Computed values

1. BaPbOsO₆ (P312): HSE06 calculated band gap 1.17 eV
2. Cs₄PtTe (P4/mmm): HSE06 calculated band gap 2.13 eV
3. CaZn2As2 (P-3m1): GW (G0W0@r2SCAN) calculated band gap 1.46 eV
4. Fr₂NaRh₃F₁₂ (R3̄m): HSE06 calculated band gap 3.33 eV
5. FeRh2Pt9 (P4/mmm): HSE06 calculated band gap 0.00 eV
6. Na₂CaGe (Pmmn): HSE06 calculated band gap 0.14 eV
7. Ba₂Ru₃O₁₀ (C2/m): HSE06 calculated band gap 1.42 eV
8. CsTmZnTe3 (Cmcm): HSE06 (remark: 4f levels left out) calculated band gap 2.09 eV